DFT results

Task: estimate the r²SCAN result for a metal with a share of the trapped electrons at an O vacancy (charge 0) in amorphous In-Ga mixed oxide with a molar In-to-Ga ratio of 2:1 (remark: such values missed their lab check, which had only other elements; a learned potential made the glass; some sites may ionize in a larger cell; some sites aren't minima in HSE06; some sites include a lasting rearrangement of the glass).
Answer: mean magnitude of the ¹¹⁵In quadrupolar coupling constant C_Q over 40 sites where that atom is In 211 MHz, minimum magnitude of the ¹¹⁵In quadrupolar coupling constant C_Q over 40 In sites 25 MHz, ¹¹⁵In quadrupole coupling e²qQ/h (C_Q), largest magnitude among 40 sites occupied by In 400 MHz, ¹¹⁵In C_Q magnitude std. dev. (1σ, 40 In sites) 91 MHz, average absolute ¹¹⁵In quadrupole coupling constant C_Q for the 5 sites where In is bonded to 3 O 280 MHz and average absolute ¹¹⁵In quadrupole coupling constant C_Q for the 16 sites where In is bonded to 4 O 226 MHz

Task: estimate the r2SCAN on HSE06 geometries result for a substitutional Mn impurity at the La site (Mn_La) in hexagonal lanthanum sesquioxide in P3̄m1 (charge 0, spin 2, about C1 symmetry, nucleus: La with 7 O at 2.36 to 2.75 Å, 4.03 Å from the atom with the most spin, mean of 2 alike).
Answer: ∫(ρ↑ − ρ↓) dV over the atom's Voronoi cell 0.004 electrons

Q: What does r²SCAN give for GeTe in R3m (polar rhombohedral structure, in shear on (11-20) along [-1101], other stresses relaxed) (remark: the structure may change to another form before the highest stress)?
A: The shortest interatomic distance d(Ge–Te) at the highest stress for pairs that were neighbours before straining is 2.8 Å and the max. Ge-Te interatomic distance at max. stress (zero-strain neighbor list) is 3.79 Å.

Task: estimate the LAK on r2SCAN geometries result for an O atom (bonded to 2 In and 2 Zn at 2.04 to 2.22 Å) in amorphous In-Ga-Zn-O (In:Ga:Zn = 1:2:1) (undefected host, quenched structure no. 6) (remark: such values missed their lab check; a learned potential made the glass; the sign means little, as η is near 1).
Answer: ¹⁷O quadrupolar coupling constant C_Q 1.84 MHz